Calculated properties

Within r2SCAN, WNbAs2P2 (Cm) is found to have an average W-site bond length (11 nearest neighbors) of 2.772 Å.